Simulation summary

We ran r2SCAN-D4//PBE0-D3(BJ) on the gas-phase reaction SiMe3(NHSiMe3) + HF → SiMe3F + SiMe3(NH2) (remark: not checked against measurements) and found that its ΔH_298K for the reaction is -85.1 kJ/mol.
When the gas-phase reaction MoF6 + H2O2 → Mo(OOH)F5 + HF is calculated with PW6B95-D3(BJ)//ωB97X-D3(BJ) (remark: the same calculation in ωB97M-V missed its lab check on transition metals' reaction enthalpies), the 298 K reaction enthalpy is -6.1 kJ/mol.
When the reaction of TaCl5 with SiH2Cl2 to form Ta(SiHCl2)Cl4 and HCl in the gas phase is calculated with PW6B95-D3(BJ)//ωB97X-D3(BJ) (remark: not checked against measurements), the 298 K reaction enthalpy is 107.7 kJ/mol.
When the gas-phase reaction HfCpCl3 + SiF(OH)(OSiH3)2 → Hf(OSiF(OSiH3)2)CpCl2 + HCl (second reactant: a molecular model of a silanol beside a fluoride; surface modeled: silica) is calculated with PBE0-D3(BJ)//ωB97X-D3(BJ) (remark: not checked against measurements), the 298 K reaction enthalpy is -4.4 kJ/mol.
We ran ωB97M-V//PBE0-D3(BJ) on the gas-phase reaction Bi(OiPr)3 → BiH(OiPr)2 + Me2CO (remark: not checked against measurements) and found that its ΔH_298K for the reaction is 95.4 kJ/mol, its Gibbs free energy change of the reaction at 298 K and 1 bar is 35 kJ/mol, its Gibbs free energy change of the reaction at 500 K and 1 bar is -8 kJ/mol and its Gibbs free energy change of the reaction at 700 K and 1 bar is -50 kJ/mol.
We ran rev-vdW-DF2//PBE0-D3(BJ) on the gas-phase reaction Si(CH3)3(N(CH3)2) → Si(CH3)(N(CH3)2) + C2H6 (remark: not checked against measurements) and found that its ΔH_298K of reaction is 181.8 kJ/mol.
When the gas-phase reaction Ga(tBu)3 + NH3 → Ga(tBu)2(NH2) + isobutane is calculated with CCSD(T)//PBE0-D3(BJ) (remark: not checked against measurements), the ΔH_298K for the reaction is -87.4 kJ/mol.
When the gas-phase reaction C2H6 → C2H4 + H2 is calculated with rev-vdW-DF2//PBE0-D3(BJ) (remark: not checked against measurements), the ΔH_298K of reaction is 130.2 kJ/mol.
When the gas-phase reaction Al(C2H5)2Br → Al(C2H5)2 + Br is calculated with RPBE//PBE0-D3(BJ) (remark: not checked against measurements), the ΔH_298K of reaction is 401.5 kJ/mol.
We ran CCSD(T)//PBE0-D3(BJ) on the gas-phase reaction SiF3N(CH3)2 → CH3NCH2 + SiHF3 (remark: not checked against measurements) and found that its ΔH_298K of reaction is 164.2 kJ/mol.
We ran CCSD(T)//PBE0-D3(BJ) on the gas-phase reaction Sn(NMe2)2 → SnH(NMe2) + MeN=CH2 (remark: not checked against measurements) and found that its ΔH_298K for the reaction is 123.8 kJ/mol.
We ran r2SCAN-D4//ωB97X-D3(BJ) on the metathesis reaction IrF6 + Al(CH3)2Cl → IrClF5 + Al(CH3)2F in the gas phase (remark: not checked against measurements; strong spin-orbit coupling is left out) and found that its 298 K reaction enthalpy is -56.1 kJ/mol.
We ran PBE0-D3(BJ)//ωB97X-D3(BJ) on the gas-phase reaction Hf(CH3O)3Cp + SiH(NH2)3 → HfH(CH3O)3 + Si(NH2)3(cyclo[CHCHCHCHCH]) (second reactant: a molecular model of a hydride on nitride; surface modeled: silicon nitride) (remark: not checked against measurements) and found that its 298 K reaction enthalpy is 139.1 kJ/mol.
When vapor-phase HCl addition to WO2Cl2 producing WO(OH)Cl3 is calculated with ωB97M-V//ωB97X-D3(BJ) (remark: not checked against measurements), the 298 K reaction enthalpy is -34.7 kJ/mol, the Gibbs free energy of the products relative to the reactants at 100 °C and 1 bar is 16.6 kJ/mol, the Gibbs free energy of the products relative to the reactants at 200 °C and 1 bar is 30.7 kJ/mol, the Gibbs free energy of the products relative to the reactants at 300 °C and 1 bar is 44.8 kJ/mol and the Gibbs free energy of the products relative to the reactants at 400 °C and 1 bar is 58.7 kJ/mol.
When the gas-phase reaction Al(CH3CH(CH2)CH3)Cl2 → AlCl2 + CH3CH(CH2)CH3 is calculated with ωB97M-V//PBE0-D3(BJ) (remark: not checked against measurements), the ΔH_298K of reaction is 343.1 kJ/mol.
We ran PBE0-D3(BJ) on the gas-phase reaction RhCl3 → RhCl2 + Cl (remark: not checked against measurements; a ground state's spin is unsure) and found that its ΔH_298K of reaction is 199.5 kJ/mol and its ΔrS(298 K, 1 bar) is 121 J/(mol K).
We ran CCSD(T)//PBE0-D3(BJ) on the gas-phase reaction SiMeCl3 + H2O → SiCl3(OH) + CH4 and found that its ΔH_298K for the reaction is -91.2 kJ/mol.
When the gas-phase reaction Ga(NEt2)3 → Ga(NHEt)(NEt2)2 + C2H4 is calculated with CCSD(T)//PBE0-D3(BJ) (remark: not checked against measurements), the ΔH_298K for the reaction is 71.6 kJ/mol.
We ran r2SCAN+rVV10//PBE0-D3(BJ) on the gas-phase reaction Al(CH2CHCH2)I2 → Al(CH2CHCH)I + HI (remark: not checked against measurements) and found that its ΔH_298K of reaction is 238.1 kJ/mol.
When the gas-phase reaction Ru(hfac)2(CO)2 → Ru(hfac)2(CO) + CO (hfac: hexafluoroacetylacetonate) is calculated with RPBE//PBE0-D3(BJ) (remark: the same calculation in ωB97M-V missed its lab check), the ΔH_298K of reaction is 156.4 kJ/mol.
We ran ωB97M(2)//PBE0-D3(BJ) on the gas-phase reaction AlH2(OEt) → AlH2(OH) + C2H4 (remark: not checked against measurements) and found that its ΔH_298K for the reaction is 52.8 kJ/mol.
When the gas-phase reaction ScCp2Cl → ScCp2 + Cl is calculated with optB88-vdW//PBE0-D3(BJ) (remark: not checked against measurements), the ΔH_298K of reaction is 482.9 kJ/mol.
When the gas-phase reaction RhO2 → RhO + O is calculated with PBE0-D3(BJ) (remark: not checked against measurements), the ΔH_298K of reaction is 381.8 kJ/mol and the ΔrS(298 K, 1 bar) is 131 J/(mol K).
We ran ωB97M(2)//PBE0-D3(BJ) on the gas-phase reaction P(OMe)3 + NH3 → P(NH2)(OMe)2 + MeOH (remark: not checked against measurements) and found that its ΔH_298K for the reaction is 38.3 kJ/mol.
When the gas-phase reaction Sc(vinyl)3 → ScH(vinyl)2 + C2H2 is calculated with r2SCAN-D4//PBE0-D3(BJ) (remark: not checked against measurements), the ΔH_298K for the reaction is 210.5 kJ/mol.
We ran PBE0-D3(BJ) on the gas-phase reaction GeH4 + NH3 → GeH3(NH2) + H2 (remark: not checked against measurements) and found that its ΔH_298K for the reaction is 22.8 kJ/mol and its entropy change of the reaction at 298 K and 1 bar is -4 J/(mol K).
We ran r2SCAN-D4//PBE0-D3(BJ) on the gas-phase reaction RuHBr2 → RuBr + HBr (remark: not checked against measurements; spin-orbit coupling is treated only roughly) and found that its ΔH_298K for the reaction is 248.8 kJ/mol.
We ran CCSD(T)//ωB97X-D3(BJ) on GeCl4 + SiCl3 → GeCl3 + SiCl4 (abstraction, gas phase) and found that its 298 K reaction enthalpy is -68.8 kJ/mol.
We ran ωB97M-V//PBE0-D3(BJ) on the gas-phase reaction Hf(tBu)(OMe)3 → HfH(OMe)3 + Me2C=CH2 (remark: not checked against measurements) and found that its ΔH_298K for the reaction is 88.3 kJ/mol, its Gibbs free energy change of the reaction at 298 K and 1 bar is 39 kJ/mol, its Gibbs free energy change of the reaction at 500 K and 1 bar is 2 kJ/mol and its Gibbs free energy change of the reaction at 700 K and 1 bar is -34 kJ/mol.
We ran r2SCAN-D4//ωB97X-D3(BJ) on the gas-phase insertion GaF3 + SiCl2 → Ga(SiCl2F)F2 and found that its 298 K reaction enthalpy is -246.9 kJ/mol.
When the gas-phase reaction IrO2 → IrO + O is calculated with ωB97M-V//PBE0-D3(BJ) (remark: not checked against measurements; spin-orbit coupling is treated only roughly), the ΔH_298K of reaction is 523.1 kJ/mol.
We ran CCSD(T)//PBE0-D3(BJ) on the gas-phase reaction Sn(nBu)Cl3 → SnHCl3 + C4H8 (C4H8: 1-butene) (remark: not checked against measurements) and found that its ΔH_298K for the reaction is 129.5 kJ/mol.